Calculations on Ca3PdIn3Si2 (space group P-62m) with DFT (r2SCAN) yield a Ca 3d projected DOS at the Fermi level (states/eV per Ca atom) of 0.20, a Pd 4d projected DOS at the Fermi level (states/eV per Pd atom) of 0.060, an In 5s projected DOS at the Fermi level (states/eV per In atom) of 0.048, an In 5p projected DOS at the Fermi level (states/eV per In atom) of 0.28 and a Si 3p projected DOS at the Fermi level (states/eV per Si atom) of 0.27. Calculations on La3Cu2Zn3 (space group Cmcm) with DFT (r2SCAN) yield a La 5d projected DOS at the Fermi level (states/eV per La atom) of 1.12, a La 4f projected DOS at the Fermi level (states/eV per La atom) of 0.14, a Cu 3d projected DOS at the Fermi level (states/eV per Cu atom) of 0.089 and a Zn 3d projected DOS at the Fermi level (states/eV per Zn atom) of 0.011. With DFT (r2SCAN), we obtain for HfSb2 (hafnium diantimonide) (space group Pnnm) a Hf 5d projected DOS at the Fermi level (states/eV per Hf atom) of 0.21, a Sb 5s projected DOS at the Fermi level (states/eV per Sb atom) of 0.011 and a Sb 5p projected DOS at the Fermi level (states/eV per Sb atom) of 0.12. Calculations on Sr2Ru2BP2 (space group C2/m) with DFT (r2SCAN) yield a Sr 4d projected DOS at the Fermi level (states/eV per Sr atom) of 0.23, a Ru 4d projected DOS at the Fermi level (states/eV per Ru atom) of 0.48, a B 2p projected DOS at the Fermi level (states/eV per B atom) of 0.16 and a P 3p projected DOS at the Fermi level (states/eV per P atom) of 0.25. Calculations on HfNbB3 (space group Cmcm) with DFT (r2SCAN) yield a Hf 5d projected DOS at the Fermi level (states/eV per Hf atom) of 0.18, a Nb 4d projected DOS at the Fermi level (states/eV per Nb atom) of 0.38 and a B 2p projected DOS at the Fermi level (states/eV per B atom) of 0.046. Calculations on CdBiSb (space group C2) with r2SCAN+rVV10 yield a Cd 4d projected DOS at the Fermi level (states/eV per Cd atom) of 0.001, a Bi 6s projected DOS at the Fermi level (states/eV per Bi atom) of 0.012, a Bi 6p projected DOS at the Fermi level (states/eV per Bi atom) of 0.097, a Sb 5s projected DOS at the Fermi level (states/eV per Sb atom) of 0.008 and a Sb 5p projected DOS at the Fermi level (states/eV per Sb atom) of 0.073. Calculations on MnRhO4 (space group P2_1/c) with r2SCAN+U yield a Mn 3d projected DOS at the Fermi level (states/eV per Mn atom) of 0.039, a Rh 4d projected DOS at the Fermi level (states/eV per Rh atom) of 0.31 and an O 2p projected DOS at the Fermi level (states/eV per O atom) of 0.079. With DFT (r2SCAN), we obtain for Ni2PtZn2 (space group C2/m) a Ni 3d projected DOS at the Fermi level (states/eV per Ni atom) of 1.03, a Pt 5d projected DOS at the Fermi level (states/eV per Pt atom) of 0.48 and a Zn 3d projected DOS at the Fermi level (states/eV per Zn atom) of 0.013.